According to PET-OMAD-S (machine-learned potential), the point defect Te_Sb (site 2 of 2) in ordered GaAs0.75Sb0.25 (Cm) (sublattice concentration 1/6) has a substitution energy of -0.2 eV.
At the MACE-MPA-0 (machine-learned potential) level, Mn5Ge (Cmmm) (remark: doubtful: it relaxed to a cell whose proportions differ from the given one's by over 8%) shows a lowest optical phonon at the zone centre (negative if imaginary) of 108.0 cm⁻¹.